Q: What does DFT-LDA give for the point defect Au_Co in C15 TiCo2 (1 out of 16)?
A: The density of states within about 0.4 eV of the Fermi level is 1.425 states/eV per atom and the largest spin moment on one atom is 0.001 μB.

Task: estimate the HSE06 hybrid DFT result for the neutral point defect V_Ag (9-fold site) in Mg6YAg4 (P-6m2, hexagonal) (33-atom supercell).
Answer: density of states within about 0.4 eV of the Fermi level 0.364 states/eV per atom

Task: estimate the r2SCAN meta-GGA result for ZrS (P4/nmm, tetragonal).
Answer: density of states within about 0.4 eV of the Fermi level 0.569 states/eV per atom

Task: estimate the r2SCAN meta-GGA result for the neutral point defect v_H (site 2 of 2) in RbH4VO2F4 (C2/c, monoclinic) (24-atom supercell).
Answer: mean outward shift of the defect site's first shell of neighbours 0.242 Å and largest shift of a host atom 0.279 Å

Task: estimate the GGA-PBEsol result for SrZnBiSb (I4/mmm, tetragonal).
Answer: bulk modulus 40 GPa

Q: What does r2SCAN meta-GGA give for the Hf3ZnGa3(001) surface (C2/m, monoclinic) (thickness t = 12.3 Å)?
A: The density of states within about 0.2 eV of the Fermi level is 0.519 states/eV per atom.

Q: What does r2SCAN meta-GGA give for the point defect Re_Si (site 1 of 2) in alpha-Si3N4 (P31c, trigonal) (1 out of 12)?
A: The net spin moment of the cell is 1 μB and the largest spin moment on one atom is 0.481 μB.

Task: estimate the GGA-PBEsol result for Ti3FeIr2 (P4/mmm).
Answer: bulk modulus 233 GPa

Task: estimate the MS0 result for HgGeSe (P3m1, trigonal).
Answer: density of states within about 0.2 eV of the Fermi level 0.227 states/eV per atom and mean Fermi velocity 7.651 10⁵ m/s

Q: What does HSE06 hybrid DFT give for the neutral point defect V_Sn (site 2 of 3) in La2Pd3InSn4 (P-4m2, tetragonal) (30-atom supercell, elemental reference states) (remark: doubtful: it includes the strain energy of another functional's geometry)?
A: The formation energy is 1.96 eV.

Task: estimate the HSE06 hybrid DFT result for the neutral point defect V_La (next to 1 In and 5 Te) in La5InTe4 (I4/m, tetragonal) (30-atom supercell).
Answer: density of states within about 0.4 eV of the Fermi level 0.368 states/eV per atom

Task: estimate the r2SCAN+rVV10 result for the point defect Zn_Sn in Ba4CaAl5Sn (P-6m2, hexagonal) (1 out of 4).
Answer: substitution energy 2.29 eV

Q: What does HSE12 give for a 2D slab of ordered HfS1.75Se0.25?
A: The electron affinity is 4.85 eV.

Task: estimate the r2SCAN meta-GGA result for the CdTe(010) surface (Pnma, orthorhombic) (thickness t = 9.5 Å).
Answer: ionization potential 5.39 eV
When CdTe (F-43m) is measured, the ionisation energy is 5.78 eV.

Q: What does HSE06 hybrid DFT give for the point defect I_Te (site 2 of 3) in ordered CdSe0.375Te0.625 (Cm, monoclinic) (1 out of 10)?
A: The theoretical widest gap near the Fermi level is 1.261 eV and the theoretical gap between filled and empty levels is 0.000 eV.

Q: What does HSE12s give for the MgZn2Te3(010) surface (Cc, monoclinic) (thickness t = 6.6 Å)?
A: The theoretical smallest direct gap is 2.906 eV.

Task: estimate the HSE06 hybrid DFT result for the point defect Zn_Cu in CuHfP2 (P4/nmm, tetragonal) (1 out of 8).
Answer: substitution energy 0.94 eV

Q: What does r2SCAN meta-GGA give for MgBeSnPbP4 (I-4, tetragonal)?
A: The elastic Debye temperature is 335.5 K.

Q: What does r2SCAN+D3(BJ) give for NaBe4As3 (P4/mmm, tetragonal)?
A: The theoretical widest gap near the Fermi level is 0.560 eV and the theoretical gap between filled and empty levels is 0.560 eV.

Q: What does r2SCAN meta-GGA give for the CaBiS2Cl(100) surface (C2/m, monoclinic) (thickness t = 13.2 Å)?
A: The mean distance to the nearest neighbour is 2.632 Å, the distance between the film's outermost nuclei is 11.55 Å and the shortest distance between two atoms is 2.455 Å.

Q: What does vdW-DF-cx give for the WSi2C3(010) surface (Imm2, orthorhombic) (thickness t = 19.1 Å) (remark: doubtful: it includes the strain energy of another functional's geometry)?
A: The surface energy is 1.75 J/m².

Q: What does rVV10 give for Ta4GeS7 (Cm, monoclinic) (two solute atoms near each other)?
A: The density of states within about 0.4 eV of the Fermi level is 0.604 states/eV per atom and the interaction energy of the pair (negative for attraction) is -1.227 eV.

Task: estimate the DD-RSH-CAM result for orthorhombic CaF2.
Answer: theoretical band gap 13.41 eV
In the lab, CaF2 (fluorite, Fm-3m) shows a band gap of 12.0 eV.

Task: estimate the r2SCAN meta-GGA result for the point defect Ag_In (site 1 of 3) in In5Sn3 (P4/mmm, tetragonal) (1 out of 20).
Answer: substitution energy 0.24 eV